1. SrV$_{2}$O$_{6}$ [Pbcn]: DFT (r2SCAN) modulus of elasticity in shear 47 GPa, Young's modulus 123 GPa